According to HSE12, F6MgRa2(100) surface (I4/mmm, No. 139) (film 4.1 angstroms in thickness) has an ionization energy of 9.72 eV.

According to LDA, the (100) surface of ZrSbSe (Immm) (3.8 Å film) has a calculated band gap of 0.00 eV.

At the PBEsol level, a chlorine substitutional on sulfur in a sheet of strontium dithionate (SrS2O6) (x_Cl = 12.5%) shows an ionization energy of 5.95 eV.

At the PBEsol level, Co3Si(101) surface (I4/mcm, No. 140) (film 8.0 angstroms in thickness) shows a density of states within about 0.2 eV of the Fermi level of 1.219 states/eV per atom, a spin polarisation near the Fermi level of -59.73 % and a largest spin moment on one atom of 1.657 μB.

At the HSE06 level, AuCaCuGe2(100) surface (I-4m2, No. 119) (film 6.3 angstroms in thickness) (remark: doubtful) shows a work function of 4.07 eV.

At the rev-vdW-DF2 level, WMo2S4Te2 (Cm) shows a hole mass (harmonic mean over directions) of 1.056 m_e.

According to PBEsol, an antimony substitutional on tellurium (site 3 of 6) in BeCd3Mg2Te6 (P3m1, No. 156) (x_Sb = 4.17%) (remark: doubtful: the moment doesn't fit the electron count, so bands are partly filled on this k-mesh) has a net spin moment of the cell of 0.557 μB and a largest spin moment on one atom of 0.136 μB.

According to r2SCAN, the (11-20) surface of MgPb2S2Se (P3m1) (8.1 Å film) has a surface energy of 0.30 J/m².

According to PBEsol, Mg2AgGa8 (Cmmm) has a density of states within about 0.4 eV of the Fermi level of 0.356 states/eV per atom.

At the PBEsol level, Ca substituting for Rb in Rb2LiInF6 (Fm-3m) (1 in 8) shows a net spin moment of the cell of 1 μB and a largest spin moment on one atom of 0.207 μB.

According to HSE06+D3, an atomically thin sheet of titanium(II) bromide (TiBr2) (C2/m, No. 12) (1 monolayer) has a cleavage energy of 0.22 J/m².

At the SevenNet-l3i5 (machine-learned potential) level, Al5Co2CuRu2 (P4/mmm, No. 123) (remark: without LO-TO splitting) shows a highest zone-center phonon of 374 cm⁻¹.

At the HSE06 level, AsNTi2 (R3m, No. 160) shows a density of states within about 0.4 eV of the Fermi level of 0.175 states/eV per atom.

According to r²SCAN+SOC, a mercury substitutional on indium (4-fold site) in In3La2MgZn4 (C222, No. 21) (substitution level 1/9) has a density of states within about 0.4 eV of the Fermi level of 0.395 states/eV per atom.

At the HSE06 level, the (010) surface of Ag2HgGeSSe3 (Cm) (16.6 Å film) shows an electron affinity of 5.02 eV.

According to HSE06, a neutral cadmium-site vacancy (site 4 of 5) in Cd5Se4Te2Zn (Cm, No. 8) (36 atoms/cell) has a calculated widest gap near the Fermi level of 1.525 eV and a calculated gap between filled and empty levels of 0.000 eV.